Computed values

| Compound | Symmetry | System | Method | Remark | Calculated largest E_g near the Fermi energy [eV] |
|---|---|---|---|---|---|
| YCoF5 | C2/c, No. 15 | O_F (2-fold site), sublattice concentration 1/20 | HSE | doubtful | 3.119 |